Simulation summary

| crystal | symmetry | system | theory | remark | result |
|---|---|---|---|---|---|
| clean Cu(111) vs. amorphous HfO2 with 6.7 OH/nm² | - | initial uptake of tetrakis(tert-butoxo)hafnium after the inhibitor butanethiol (100 Pa; a layer with a one-molecule gap in each cell wherever it stays), at 10 Pa precursor | transition-state theory on optB88-vdW//r²SCAN+rVV10 (no better than guessing on published processes) | r2SCAN+rVV10 missed its lab check on sticking probabilities; first steps on ideal surfaces, not a film's selectivity; one patch of a glass that a learned potential made; this approach missed its lab check on selectivity; uptake on Cu(111) may be too high; uptake on HfO2 is rough | base-10 logarithm of the uptake rate on Cu(111) relative to HfO2 at 150 °C -22.3; base-10 logarithm of the uptake rate on Cu(111) relative to HfO2 at 250 °C -19.0 |
| bare W(110) | - | methoxo(methyl)bis(methylcyclopentadienyl)hafnium adsorbed on a full inhibitor layer of trimethoxy(propyl)silane (bound by Si(nPr)(OMe)3 → SiC5H13O2* + CH2O* + ½ H2; 2.0 per nm²), 1.48 nm² cell | rev-vdW-DF2//r²SCAN+rVV10 | not checked against measurements | ΔE_ads for the molecularly adsorbed state (negative = stable) -1.01 eV |
| interstitial H in a non-crystalline In-Ga-Zn mixed oxide (In:Ga:Zn = 2:1:1 by moles of metal) | - | number of atoms: 171, sample index: 1, Fermi level: CBM, reference: ½H2 | HISS | a learned potential made the glass; not checked against measurements; includes a lasting rearrangement of the glass | formation energy of a hydroxyl with two nearby trapped electrons at the most stable site in charge state -1 -0.21 eV |
| gaseous Ir(EtCp)(cod)⁺ | - | doublet, cation of: (1,5-cyclooctadiene)(ethylcyclopentadienyl)iridium | ωB97X-D3(BJ) | - | zero point energy (ZPE) 8.924 eV |
| adsorbed SiI4 on the Si termination of C49-TiSi2(021) (indexed with a < c < b) | - | - | RPBE//rev-vdW-DF2 | the same calculation in rev-vdW-DF2 missed its lab check; some starts fell apart, so it may be short-lived | adsorption energy ΔE_ads (exothermic negative) 0.29 eV; energy of formation from HI(g), SiH4(g) and H2(g) -2.03 eV |
| Al(CH3)I/γ-TiAl(110) (Al-terminated) | - | - | rev-vdW-DF2 | this method missed its lab check | formation energy (reference phases: Al(s), CH4(g), HI(g), H2(g)) -1.74 eV |
| metal-insulator-metal stack (amorphous ZrO2, TiN(001) electrodes) | - | Zr atom (bonded to 5 O at 1.97 to 2.20 Å; 3.4 Å into the amorphous ZrO2 from the electrode's outer plane) in a stack | PBEsol ΔSCF on r²SCAN geometries | atoms' shifts narrowly missed their lab check; one small model of the interface; the stack has a lower, rebuilt form; a final state screened by an electron from the metal, up to 1 eV under the poorly screened one; the oxide's binding energies are probably too high | Zr 3d binding energy relative to gas-phase ZrF4 (solid referenced to the Fermi level, gas to the vacuum level) -8.97 eV |
| dissociative electron attachment to gas-phase TiCl4(PH3) producing TiCl4⁻ and PH3 | - | - | r²SCAN-D4//ωB97X-D3(BJ) | not checked against measurements | thermochemical threshold Eth(0 K) -2.29 eV |
| zinc(II) oxide | - | oxygen vacancy (V_O), spin-polarized, total moment 1 μB at charge state +1 and 0 μB at charge state 0 | r²SCAN | one charge is never the lowest (negative U); from an extrapolated curve; such values missed their lab check | Franck–Condon shift dFC in charge state +1, from the geometry of charge state 0 0.83 eV; electron–phonon coupling strength (Huang–Rhys factor) in charge state +1, from the geometry of charge state 0 54 |
| baddeleyite-type hafnia | - | bromine replacing oxygen (Br_O), O site with Hf coordination number 3 and average bond distance 2.08 Å, supercell moment 0 μB for charge +5, 1 μB for charge +4 | r²SCAN | it has rearranged away from the named sites; one charge is never the lowest (negative U); an unsure charge correction; one charge would lose its carrier to a band | generalized coordinate change ΔQ, charge states +5/+4 3.63 amu^½ Å; largest atomic displacement between the +5 and +4 charge states 0.43 Å |
| titanium mononitride | No. 225 | randomly distributed substitutional Si on Ti sites, c = 5.8/100 per lattice site, or 12% relative to Ti sites only, static ions, directional average | PBEsol + Kubo-Greenwood | not checked against measurements | residual resistivity ρ0 55.8 μΩ cm; ρ_res/c (c = defect concentration) 9.7 μΩ cm per % of sites |
| single Re adatom on a free-standing pristine 1T-TiS2 monolayer | - | - | HSE06+rVV10 on r²SCAN+rVV10 geometries | not checked against measurements; a trap on the path costs more to leave | trans-sheet penetration energy barrier measured from the as-landed position 0.61 eV |